We ran HSE06 hybrid DFT on trigonal K3HF2 (space group P-3m1, trigonal) (remark: doubtful: it includes the strain energy of another functional's geometry) and found that its ΔEf is -1.9 eV per atom.
When tetragonal MoWTa2 (space group P4/mmm, tetragonal) is calculated with HSE06 hybrid DFT, the near-Fermi-level density of states (DOS, window half-width ≈ 0.4 eV) is 0.665 states/eV per atom.
When monoclinic ZrHf3S2Se4Te2 (space group Cm, monoclinic) is calculated with HSE06+D3(BJ), the ΔEf is -1.5 eV per atom.
When tetragonal PbMg2SiSb4 (space group I-4, tetragonal) (ε_biax = +1.6% in the (001) plane) is calculated with HSE12, the calculated bandgap is 0.8 eV.
When tetragonal Au3Ta (space group P4/nmm, tetragonal) is calculated with MACE-MPA-0 (machine-learned potential), the V/N is 18 Å^3/atom.
When cubic BN (boron nitride) (space group F-43m, cubic) (shear strain of +2.25% between the [110] and [001] directions) is calculated with AM05, the strain energy Es is 4.274 meV/atom and the shear stress τ is 10.40 GPa.
We ran SevenNet-0 (machine-learned potential) on monoclinic CdH4O2Br2 (space group C2/m, monoclinic) and found that its ΔEf is -1.0 eV per atom.
When kesterite silver zinc tin sulfide is calculated with r2SCAN meta-GGA (remark: without LO-TO splitting), the highest-frequency Γ mode without LO–TO splitting is 340 cm⁻¹.
When rhombohedral AlGa3InSb5 (space group R3m, rhombohedral) (ε_biax = +1% in the (0001) plane) is calculated with r2SCAN meta-GGA (remark: without LO-TO splitting), the highest-frequency Γ mode without LO–TO splitting is 318 cm⁻¹.
We ran optB88-vdW on orthorhombic Al3InPAs3 (space group Pmm2, orthorhombic) and found that its V/N is 24 Å^3/atom.
We ran r2SCAN meta-GGA on rhombohedral Al4Ga3N7 (space group R3m, rhombohedral) and found that its direction-averaged hole mass mh (harmonic mean) is 0.689 mₑ.
We ran DFT (PBEsol) on tetragonal AlGaPSb (space group P-4m2, tetragonal) (under 3 GPa) (remark: without LO-TO splitting) and found that its highest-frequency Γ mode without LO–TO splitting is 412 cm⁻¹.
We ran HSE06 hybrid DFT on Al3PNSb (space group P3m1) and found that its ΔEf is -0.3 eV per atom.
We ran DFT (PBEsol) on Sr7CaN4 (space group R3m) (remark: without LO-TO splitting) and found that its highest-frequency Γ mode without LO–TO splitting is 411 cm⁻¹.
When cubic GaAuScLi (space group F-43m, cubic) is calculated with PET-MAD-S 1.6 (machine-learned potential), the aggregate compressional wave velocity VP is 4.185 km/s, the polycrystalline transverse sound velocity is 2.102 km/s and the θD from the mean sound velocity is 275.6 K.
We ran PET-MAD-S 1.6 (machine-learned potential) on monoclinic LaBaF5 (space group C2/c, monoclinic) (remark: without LO-TO splitting) and found that its highest-frequency Γ mode without LO–TO splitting is 407 cm⁻¹.
We ran HSE06 hybrid DFT on orthorhombic Ag3Ni (space group Pmmm, orthorhombic) and found that its lowest zone-center optical phonon frequency (negative if imaginary) is 90.29 cm⁻¹.
We ran HSE06 hybrid DFT on orthorhombic ZrPSe (space group Immm, orthorhombic) and found that its V/N is 19 Å^3/atom.
When rhombohedral AlGa3InP5 (space group R3m, rhombohedral) is calculated with r²SCAN+D3(BJ)+SOC, the V/N is 21 Å^3/atom.
When Sn5SSe3Te (space group R3m) (on the lattice of Ge5SSe3Te) is calculated with r2SCAN meta-GGA, the near-Fermi-level density of states (DOS, window half-width ≈ 0.2 eV) is 0.155 states/eV per atom.
When orthorhombic Hg2MgSe3 (space group Cmc21, orthorhombic) is calculated with optB86b-vdW (remark: doubtful: the gap is so narrow that the bands may be inverted), the direction-averaged hole mass mh (harmonic mean) is 0.090 mₑ.
When cubic Cu4PtAg (space group F-43m, cubic) is calculated with MS1, the near-Fermi-level density of states (DOS, window half-width ≈ 0.2 eV) is 0.391 states/eV per atom.
When Pt3Zn (space group I4/mmm) is calculated with DFT-LDA, the near-Fermi-level density of states (DOS, window half-width ≈ 0.2 eV) is 1.103 states/eV per atom and the mean magnitude of the group velocity on the Fermi surface is 2.667 10⁵ m/s.
We ran PET-OMAD-S (machine-learned potential) on trigonal AlGa5As4Sb2 (space group P3m1, trigonal) (remark: without LO-TO splitting) and found that its highest-frequency Γ mode without LO–TO splitting is 329 cm⁻¹.
We ran SCAN+rVV10 on orthorhombic ZnCaLi2Rb2Se4 (space group C222, orthorhombic) and found that its V/N is 27 Å^3/atom.
We ran r2SCAN meta-GGA on Al3P2Sb (space group I-4m2) (-1% uniaxial strain along [001]) and found that its lattice constant a is 4.047 Å, its c-axis length is 16.93 Å, its ρ is 3.169 g cm⁻³, its average nearest-neighbor distance ⟨dNN⟩ is 2.437 Å, its smallest first-neighbour distance of aluminum is 2.402 Å and its longest Al–X distance (X = first-shell neighbor) is 2.603 Å.
When tetragonal SbVO4 (space group I41/amd, tetragonal) is calculated with mTASK, the calculated min. direct gap is 1.843 eV.
When MgLaAgSi2 (space group I-4m2) is calculated with DFT-LDA, the ΔEf is -0.5 eV per atom.
When orthorhombic LaSbS2F2 (space group Pmn21, orthorhombic) is calculated with r²SCAN+rVV10, the calculated bandgap is 2.1 eV.
When TaNbN2 (space group Amm2) is calculated with PET-OMat-S (machine-learned potential), the V/N is 11 Å^3/atom.
We ran r2SCAN meta-GGA on AgCuZnGeSe4 (space group I-4) and found that its ΔEf is -0.4 eV per atom.
When trigonal Al3GaP3Sb (space group P3m1, trigonal) is calculated with DFT (PBEsol), the lowest zone-center optical phonon frequency (negative if imaginary) is 48.71 cm⁻¹.